| Compound | System | Theory | Remark | C-H bond distance [Å] | C-C bond distance [Å] | Height z (z = 0 at the top heavy atom of the adsorbate-free surface) [Å] |
|---|---|---|---|---|---|---|
| clean (10-10) surface of AlN | C atom (bonded to 3 H and C; one of 4 alike) of intact adsorbed Hf(NEtMe)4, coverage 0.59 per nm² | r2SCAN+rVV10 | partly dissociated, with a bond stretched by over 18%; at best metastable, as a reacted form is lower | 1.09 | 1.53 | 2.9 |